First-principles data

With LAK on r2SCAN geometries, we obtain for Ge-doped BAs (F-43m, 3.12% of As sites substituted, 1.1×10²¹ cm⁻³) (non-SOC calculation, ordered array of neutral impurities, host at its undoped r2SCAN lattice constants) (remark: the same calculation in HSE06 missed its lab check) a hole optical effective mass of 0.363 m₀ and an intraband plasma frequency of 2.08 eV.